Compound; Space group; System; Method; Remark; Result
adjacent Si_B + H_ads pair in freestanding 1L h-BN; -; -; dielectric-dependent range-separated hybrid r2SCAN; "a charge is only barely stable; such values missed their lab check"; "(+/0) level relative to the valence band maximum 0.05 eV; vacuum-referenced (+1/0) charge transition level -7.79 eV"
cubic Al (aluminum); #225; Pt_Al at the 60° 1/2⟨110⟩ dislocation, 1/2⟨110⟩(111) slip system, dislocation line along ⟨110⟩, one defect every 8.5 Å along the dislocation; RPBE on PBEsol geometries; the same calculation in r2SCAN missed its lab check; dislocation binding energy E_b (E_b > 0 means attraction) 0.25 eV
clean MgO(100) surface; -; one impact of a neutral 25 eV H atom, at normal incidence onto a 0 K slab, trajectory passing 1.09 Å from O and 1.11 Å from Mg, both at the top, depths measured from the host's highest atom, positive downward, negative above; r2SCAN molecular dynamics; one trajectory, not a mean; projectile d_NN (t = 34.1 fs) 3.18 angstrom
Si-terminated C49-TiSi₂(021) surface with one Si atom 5.1 Å below it replaced by Ni; -; setting with a < c < b; rev-vdW-DF2; "this method missed its lab check on pure metals; the real surface would probably be partly covered by its own adatoms"; substitution energy E_sub (Ni from FM bulk Ni, Si to bulk Si) 0.17 eV
a-InZnO (In:Zn = 1:3); -; "Zn atom (with a share of the trapped electrons; neighbours O at 2.03 and 2.10 Å; H at 1.58 Å; nearest metal Zn at 2.66 Å; 1.28 Å from the defect) at an O vacancy holding one H (charge -1; as H on metal; the missing O was bonded to 1 In and 3 Zn; nearest metals Zn at 1.3 Å, In at 2.0 Å, Zn at 2.1 Å, Zn at 2.3 Å and Zn at 3.1 Å)"; LAK on r2SCAN geometries; "such values missed their lab check; a learned potential made the glass; it may ionize in a larger cell; metals trap two of the electrons, and in HSE06 such forms are almost never as stable as charge +1"; "⁶⁷Zn quadrupolar coupling constant C_Q -26.3 MHz; electric field gradient asymmetry parameter 0.83"
N on Si's site near the interface of SiO2 on Si(001) (model 2); -; 0.8 angstroms inside the SiO₂ (amorphous) from interface 1; HISS; "one site in one model; a metastable level in HSE06; includes a wider rearrangement of the stack; the same calculation in HSE06 missed its lab check"; 0/-1 trap level above the silicon valence band edge 0.24 eV
MgZn7Se8; F-43m; interstitial Mn, an ordered alloy; DD-RSH-CAM; "a lower state may be missing; less sure for a partly filled d or f shell; this method missed its lab check"; "(2+/+) level relative to the valence band maximum 2.82 eV; (2+/+) level's depth below the conduction band minimum 0.38 eV"
monoclinic HfO2; P21/c; Sr on Hf's site next to Ti on Hf's site, in its lowest form at each charge; DD-r2SCAN; "the pair may not be bound; the supercell may bias an open shell's anisotropy; not checked against measurements"; "dE_f/dε_∥ ((001) biaxial strain, tension positive, charge state -3, E_F = E_VBM) -300 meV/%; slope of defect formation energy vs. tensile strain, uniaxial stress along [100], charge -3, Fermi level at the valence band edge -218 meV/%"
amorphous In-Ga-Zn oxide (In:Ga:Zn = 1:4:1); -; O atom (bonded to 1 In, 2 Ga and 1 Zn at 1.84 to 2.34 Å), defect-free, quenched sample 5; HSE06 on r2SCAN geometries; "such values missed their lab check; a learned potential made the glass"; nuclear quadrupole coupling constant C_Q of ¹⁷O -2.68 MHz
(101) surface of α-cristobalite SiO₂ with 4.9 Q³ silanols per nm²; -; "reaction Sn-O-H* + SiMe3(NMe2) → Sn-O-SiMe3* + HNMe2 (next cycle's ligand exchange; following O-H* + SnCl4 → O-SnCl3* + HCl and then O-SnCl3* + H2O → O-SnCl2(OH)* + HCl and then O-SnCl2(OH)* + H2O → O-SnCl(OH)2* + HCl and then O-SnCl(OH)2* + H2O → O-Sn(OH)3* + HCl; the grafted Sn is bonded to one O and one OH of the surface), in-plane supercell area of 1.63 nm²"; RPBE//r2SCAN+rVV10; "r2SCAN+rVV10 missed its lab check on barriers; a barrierless path may exist; a higher saddle may lie on the way; the reference surface relaxed to a lower form; the saddle covers only a later part of the step; the saddle covers only part of the step; the starting fragment isn't quite the equation's"; backward activation energy from the adsorbed product complex 0.82 eV
Cl interstitial in an amorphous In-Zn mixed oxide (In:Zn = 2:1 by moles of metal); -; mean value over the sites; HSE06 (relaxed in HSE06) + transition-state theory with r2SCAN prefactors; "a learned potential made the glass; not checked against measurements; a lower hop is often missed; one hop doesn't show how mobile it is"; "decimal logarithm of the per-second rate for Cl hopping to another site over the lowest barrier, charge -1, at 100 °C -5.9; decimal logarithm of the per-second rate for Cl hopping to another site over the lowest barrier, charge -1, at 250 °C -0.5; decimal logarithm of the per-second rate for Cl hopping to another site over the lowest barrier, charge -1, at 400 °C 2.4"
hexagonal germanium dioxide; -; hafnium–vacancy defect pair (Hf_Ge–V_Ge), charge -1, spin 1/2, about C1 symmetry, nucleus: Ge with 4 O at 1.70 to 1.78 Å, 4.01 Å from the atom with the most spin; DD-PBE0 on HSE06 geometries; the isotropic part lacks core polarization; "isotropic ⁷³Ge hyperfine constant -0.52 MHz; ⁷³Ge axial hyperfine parameter b (defined by A∥ = a + 2b) -0.14 MHz"
hexagonal SiC (silicon carbide); #186; substitutional Nb on the Si site at the C core of the basal 30° Shockley partial dislocation, 4H polytype, Burgers vector 1/3⟨1-100⟩, line along ⟨11-20⟩, glide plane (0001), core structure: glide set, with its core atoms paired along the line, one defect per 12.3 Å of line; DFT (r2SCAN); not checked against measurements; "+1/0 charge-state transition energy at the dislocation core, referenced to the bulk valence band edge 0.98 eV; 0/-1 charge-state transition energy at the dislocation core, referenced to the bulk valence band edge 1.01 eV; ε(+1/0) − E_VBM in the bulk 1.78 eV; ε(0/-1) − E_VBM in the bulk 2.43 eV"
tin diffusion along the coincidence-site-lattice interface between copper (111) and titanium-terminated TiN(111); -; 4:3 supercell match, relative rotation 30°, with the strain (-2.4% and -2.4%) applied to TiN; RPBE; "the same calculation in r2SCAN missed its lab check; an idealized interface"; segregation energy from the energetically most favorable site in bulk copper (negative if exothermic) -0.41 eV
wurtzite gallium nitride; #186; tin–vacancy defect pair (Sn_Ga–V_N), ground-state structure at each charge state q; hybrid DFT (HSE06); "it may have changed its form; not checked against measurements"; CTL (+1/0) referenced to the valence band edge, -2% in-plane biaxial strain on (001) 2.574 eV
cubic RuTi; #221; tin diffusing by the vacancy mechanism, on the Ru sublattice, in a pair with one Ru vacancy; RPBE on r2SCAN geometries; "not checked against measurements; a structure wasn't relaxed in its final electronic state"; solute–vacancy binding energy (positive = attractive) 0.10 eV
In-Ga-Zn oxide (amorphous, 2:1:1 metal atomic ratio); -; "O atom (bonded to 2 In and 1 Ga; to 2 In, 1 Ga and 1 Zn without the defect; 2.45 Å from the defect) at an O vacancy (charge +2; the missing O was bonded to 1 In, 2 Ga and 1 Zn; nearest metals Ga at 2.1 Å, Ga at 2.3 Å, In at 2.7 Å, Ga at 3.0 Å and Zn at 3.0 Å)"; HSE06 on r2SCAN geometries; "such values missed their lab check; a learned potential made the glass; includes a lasting rearrangement of the glass"; nuclear quadrupole coupling constant C_Q of ¹⁷O 5.49 MHz
phosphorus interstitial in the subsurface region of ScSi(010) (Sc-terminated); -; axes c < a < b, 1.7 P atoms/nm², most stable site 2.15–4.3 Å below the surface; rev-vdW-DF2; -; "maximum host-atom displacement 0.28 angstrom; lattice distortion energy of the host 0.93 eV"
subsurface interstitial H under the Mo/Si-terminated tetragonal MoSi2(110) surface; -; the most weakly bound atom of an adsorbed layer of 9.3 H atoms/nm² (5 per cell), with the others left on the surface, most stable site 2.15 to 4.3 Å deep; rev-vdW-DF2; -; "lowest of the three vibrational frequencies of H (host atoms fixed) 864 cm⁻¹; H vibrational frequency (second highest of three modes, frozen lattice) 1138 cm⁻¹; highest of the three H normal-mode frequencies in a rigid host 1328 cm⁻¹"
Pt(111)/w-Al₀.₆₇Sc₀.₃₃N(0001)/Pt(111) capacitor in short circuit; -; 8 cation planes thick, ordered alloy with zigzag chains of the rarer cation, fcc Pt strained to fit the film, abrupt single-domain model, with 1 N removed and 1 O added for each outermost cation at its top interface, polarized away from the top interface; LDA on r2SCAN+rVV10 geometries; not checked against measurements; electric field across the film thickness (negative when opposing the polarisation) 2.0 MV/cm
inward diffusion of H at the Pt(111) surface; -; the most weakly bound atom of an adsorbed layer of 10.6 H atoms/nm² (5 per cell), with the others left on the surface, from its most stable site up to 2.15 Å deep to that 2.15 to 4.3 Å deep; RPBE on rescaled rev-vdW-DF2 geometries; not checked against measurements; overall barrier height excluding zero-point energy 0.21 eV
silicon-rich hydrogenated amorphous silicon nitride (SiN:H) with 13% H (modelled as Si52N56H16); -; reaction Si-H + H2 → Si-H + H2 of one molecule with one Si-H bond, at the bond with the lowest transition state found; PBE0-D3(BJ) on r2SCAN+rVV10 geometries; "barely checked against measurements; the glass is a bond-switching model; probably about 0.2 eV too low, to judge by coupled cluster on molecules"; energy barrier relative to the most stable pre-reaction complex at the bond 1.92 eV
gaseous Zn(acac); -; name: (acetylacetonato)zinc; G0W0@ωB97X-D3(BJ)//ωB97X-D3(BJ); not checked against measurements; "ionisation energy of occupied level 13, counted from the highest, degenerate levels grouped 15.5 eV; ionisation energy of occupied level 14, counted from the highest, degenerate levels grouped 16.1 eV; ionisation energy of occupied level 15, counted from the highest, degenerate levels grouped 16.5 eV; ionisation energy of occupied level 16, counted from the highest, degenerate levels grouped 16.7 eV; ionisation energy of occupied level 17, counted from the highest, degenerate levels grouped 16.7 eV; ionisation energy of occupied level 18, counted from the highest, degenerate levels grouped 16.7 eV"
reaction Ni(dmap)2(g) + 2 Al(CH3)3(g) + H2(g) → Ni(s) + 2 Al(dmap)(CH3)2(g) + 2 CH4(g); -; dmap: 1-dimethylamino-2-propoxide; CCSD(T) with measured sublimation enthalpies; -; ΔH_rxn(298 K) -4.98 eV
the gas-phase abstraction Co(tmeda)Cl2 + CH3 → Co(CH3N(CH2)CH2CH2N(CH3)CH3)Cl2 + CH4; -; tmeda: tetramethylethylenediamine; r2SCAN-D4//ωB97X-D3(BJ); "the same calculation in ωB97M-V missed its lab check on activation energies; spin-contaminated"; activation enthalpy ΔH‡ at 298 K for the triplet pathway from isolated reactants 31.8 kJ mol⁻¹
rutile SnO2; P42/mnm; Sb on Sn's site next to a vacancy of Sn, charge -2, spin 1/2, about C1 symmetry, nucleus: Sn with 6 O at 1.94 to 2.10 Å, 4.73 Å from the atom with the most spin; hybrid DFT (HSE06); "not fully relaxed; the isotropic part lacks core polarization"; "¹¹⁹Sn isotropic hyperfine parameter 12.3 MHz; anisotropic part (A∥ − a)/2 of the ¹¹⁹Sn hyperfine interaction -1.12 MHz"
β-gallium oxide; -; aluminum–zinc defect pair (Al_Ga–Zn_Ga), charge 0, spin 1/2, on the Ga site with 4 O at a mean 1.84 Å and the Ga site with 6 O at a mean 2.00 Å, about C1 symmetry, nucleus: Ga with 6 O at 1.93 to 2.09 Å, 3.43 Å from the atom with the most spin; DD-PBE0 on HSE06 geometries; the isotropic part lacks core polarization; "isotropic hyperfine parameter a(⁶⁹Ga) -15.2 MHz; b(⁶⁹Ga) (axial hf term, A∥ = a + 2b) 0.38 MHz"
β-silicon nitride; -; germanium–magnesium defect pair (Ge_Si–Mg_Si), charge -1, spin 1/2, about Cs symmetry, nucleus: Si with 4 N at 1.73 to 1.74 Å, 3.31 Å from the atom with the most spin, mean of 2 alike; hybrid DFT (HSE06); -; "spin-up minus spin-down electron count in the atom's Voronoi cell 0.000 electrons; d-orbital spin population in the atom's PAW sphere 0.001 electrons"
reaction Ru(acac)2(CO)₂* → Ru(acac)2(CO)* + CO* on Ru(0001) precovered with 12.6 Si per nm²; -; 1.59 nm² cell, acac: acetylacetonate; optB88-vdW//rev-vdW-DF2; "the same calculation in rev-vdW-DF2 missed its lab check on clean surfaces' barriers; the surface itself rearranges; an adsorbed state may be short-lived; the layer has a lower arrangement that the search missed; the search may have missed a lower arrangement of the layer; DFT didn't follow the whole path"; activation energy from the adsorbed reactant 1.12 eV
clean (110) surface of tantalum; -; "C atom (in CO; bonded to O, and to 4 Ta of the surface) of the adsorbed product of the step Mo(CO)6 → Mo(CO)5* + CO*, adsorption density 0.81 nm⁻²"; RPBE ΔSCF on r2SCAN+rVV10 geometries; "not checked against measurements; the product may have lower forms"; C 1s core-level shift (work function of the adsorbate-free surface added) with respect to C bound to O and Mo in gaseous molybdenum hexacarbonyl -4.27 eV
Ni3Si; Pm-3m; interstitial Cl, another low site, Cl next to 6 Ni, host Ni displaced off the lattice sites, 1.15 Å from the nearest ideal Ni site; DFT (r2SCAN); "not checked against measurements; the small cell strains the interstitial, raising its energy"; energy relative to the most stable r2SCAN site (Cl with 6 Ni neighbors) excluding zero-point energy 0.07 eV
initially clean Co(0001) after adsorption of 4.8 H atoms per nm²; -; surface area of 0.63 nm² per cell; r2SCAN+rVV10; -; number of cleaved back bonds in the supercell 0